{"compound": "PdGa", "space_group": "P213", "method": "DFT-LDA", "remark": "doubtful", "mean density of states in a window of roughly ±0.2 eV centred on E_F [states/eV per atom]": 0.243}